Calculated properties

compound  space group  case  method  remark  result
CaH2O2  P-3m1  neutral H vacancy, 45-atom cell  HISS  -  calculated HOMO-LUMO gap 4.475 eV; total spin moment m_s of the cell 1 Bohr magnetons; highest spin magnetic moment among all atomic sites 0.910 Bohr magnetons
LaYFe2CGe2  Cm  (010) surface, 6.0 Å film  HSEsol  -  calculated E_gap 0.00 eV
hexagonal CaHSBr  P63mc  -  r²SCAN+SOC  doubtful: it includes the strain energy of another functional's geometry  E_form -1.58 eV per atom
rhombohedral AlCrF6  R-3  aluminum-site mercury, substitution level 1/4  PBEsol  -  total spin moment m_s of the cell 11 Bohr magnetons; highest spin magnetic moment among all atomic sites 2.479 Bohr magnetons
BaCuCrTeS2  P21/m  -  PBE0  doubtful: it includes the strain energy of another functional's geometry  energy of mixing ΔE_mix (reference states: BaCuCrTe3 and BaCuCrS3, both in space group P21/m) 40.66 meV per atom
monoclinic KRbSe5  Cm  (010)-oriented surface, 16.8 Å thick film  HISS  doubtful: the cells may differ in a second way, such as a distortion that only some of them made, so their differences needn't come from the stated change  electron affinity χ 2.91 eV
orthorhombic AuScO3  Cmmm  neutral scandium vacancy, supercell of 30 atoms  DD-r²SCANH  doubtful  calculated maximum bandgap in the neighbourhood of the Fermi energy 0.986 eV
trigonal Al3Cu2  P-3m1  aluminum-site niobium (11-fold site), substitution level 1/18  PBEsol+DMFT  -  largest paramagnetic-state d-shell local moment at long times 0.351 Bohr magnetons; maximum instantaneous local moment of a d shell 1.847 Bohr magnetons